Calculated properties

With DFT (LDA), we obtain for the In2S3 analogue of monolayer α-In2Se3 (at -2% biaxial strain, in a form with sixfold metals and the middle anion moved towards a lower metal, on the polar form's lattice) (remark: not checked against measurements) an energy relative to the polar form of -105.57 meV per 5-atom cell.
Calculations on the Ga2S3 analogue of monolayer α-In2Se3 (at -1% biaxial strain, in a form with sixfold metals and the middle anion centred (AbCaB), on the polar form's lattice) with DFT (LDA) (remark: not checked against measurements) yield an energy relative to the polar form of 280.26 meV per 5-atom cell.
Calculations on an α-In2Se3-type monolayer of Ga2Se3 (at +1% biaxial strain, in a form with sixfold metals and the middle anion centred (AbCaB), on the polar form's lattice) with r²SCAN+rVV10 (remark: not checked against measurements) yield an energy relative to the polar form of 508.80 meV per 5-atom cell.
Calculations on single-layer α-In2Se3 (at +4% biaxial strain, in a form that is polar, but stacked as AbBaC, on the polar form's lattice) with DFT-PBEsol (remark: not checked against measurements) yield an energy relative to the polar form of 4.00 meV per 5-atom cell.